Computed values

Compound & Case & Theory & Mayer bond order of the new Rh-H bond in the product \\
\hline
the gas-phase oxidative addition Rh(C2H4)2(acac) + H2O → RhH(C2H4)2(acac)(OH) & acac: acetylacetonate & ωB97X-D3(BJ) & 0.72 \\